Calculated properties

PBEsol run on Be2 Se2 Te1 Zn1 (space group I-4m2) finished: ΔEf = -0.6 eV atom⁻¹
r2SCAN run on Bi2MoO6 (space group Aea2) (remark: doubtful: it includes the strain energy of another functional's geometry) finished: ΔEf = -1.8 eV atom⁻¹
PBEsol run on C1 Cd1 Ni2 Ru1 (space group P4/mmm) finished: ΔEf = 0.0 eV atom⁻¹
mBEEF run on Co1 Hg1 Ti4 (space group P4/mmm) finished: ΔEf = -0.3 eV atom⁻¹
r²SCAN+SOC run on Ag1 Pb1 Sr1 (space group P-62m) finished: ΔEf = -0.4 eV atom⁻¹
PBEsol run on Co1 Cu3 Pt4 (space group I4/mmm) finished: ΔEf = -0.1 eV atom⁻¹
BEEF-vdW run on Ca2V2Ni11Pd (space group I4/mmm) (remark: doubtful: it includes the strain energy of another functional's geometry) finished: ΔEf = -0.1 eV atom⁻¹
PBEsol run on Y3NbO7 (space group Cmcm) finished: ΔEf = -3.4 eV atom⁻¹
PET-OMat-S (machine-learned potential) run on ruthenium monosilicide (RuSi) (space group P4/nmm) finished: ΔEf = -0.5 eV atom⁻¹; vs observed: RuSi (phase not stated): formation enthalpy = -15.9 kcal/mol (298 K)
PBEsol run on Sr3Si2SnGe (space group Imm2) finished: ΔEf = -0.5 eV atom⁻¹
vdW-DF3-opt1 run on Sb2 Sn1 Sr2 (space group Immm) (remark: doubtful: it includes the strain energy of another functional's geometry) finished: ΔEf = -0.8 eV atom⁻¹
r²SCAN+SOC run on MgZnInAl2 (space group I4mm) finished: ΔEf = 0.0 eV atom⁻¹
r²SCAN+D3(BJ) run on O4 S1 Zn2 (space group P2/c) finished: ΔEf = -1.3 eV atom⁻¹
r2SCAN run on P2WO6 (space group C2/m) finished: ΔEf = -1.5 eV atom⁻¹
PBEsol run on Al2 Mg3 S5 Se1 (space group R3) finished: ΔEf = -1.2 eV atom⁻¹
LDA run on NaSrSb (space group P63/mmc) finished: ΔEf = -0.9 eV atom⁻¹
HSE06 run on Ag1 Au3 Bi2 In2 (space group Fmmm) (remark: doubtful: it includes the strain energy of another functional's geometry) finished: ΔEf = 0.0 eV atom⁻¹
r2SCAN run on Ge4 Ru7 (space group Imm2) finished: ΔEf = 0.0 eV atom⁻¹
HSE06 run on Cu1 Na1 Se1 (space group P6_3/mmc) finished: ΔEf = -0.8 eV atom⁻¹
LDA run on Au1 Ba4 Cu1 Sb2 (space group P4/mmm) (remark: doubtful: it includes the strain energy of another functional's geometry) finished: ΔEf = -0.7 eV atom⁻¹
SevenNet-l3i5 (machine-learned potential) run on As2 Ga1 In1 (space group Pmc2_1) finished: ΔEf = -0.3 eV atom⁻¹
PBEsol run on Co2 Fe9 Pd1 (space group P4/mmm) finished: ΔEf = 0.0 eV atom⁻¹
rev-vdW-DF2 run on Ga4 In4 Se7 Te1 (space group P3m1) finished: ΔEf = -0.5 eV atom⁻¹
PET-OMat-S (machine-learned potential) run on Cd5 S1 Se3 Te1 (space group R3m) finished: ΔEf = -0.4 eV atom⁻¹
HSE06 run on Au2 Si1 (space group Fm-3m) finished: ΔEf = 0.1 eV atom⁻¹
HSE06 run on Ba2InSbP (space group P21/m) (remark: doubtful: it includes the strain energy of another functional's geometry) finished: ΔEf = -0.9 eV atom⁻¹
r²SCAN+D3(BJ) run on H1 S2 Sb1 (space group C2/m) finished: ΔEf = -0.3 eV atom⁻¹
r2SCAN run on Al1 C3 Ti5 V1 (space group R3m) (remark: doubtful: it includes the strain energy of another functional's geometry) finished: ΔEf = -0.7 eV atom⁻¹
r²SCAN+rVV10 run on Y2TaMoCSi2 (space group Cm) finished: ΔEf = -0.7 eV atom⁻¹
HSE06 run on Ta1 W7 (space group Immm) finished: ΔEf = -0.1 eV atom⁻¹
PET-OMAD-S (machine-learned potential) run on In2PbC (space group P63/mmc) finished: ΔEf = 0.7 eV atom⁻¹
r2SCAN run on NaZn2AlSe4 (space group I-42m) finished: ΔEf = -1.0 eV atom⁻¹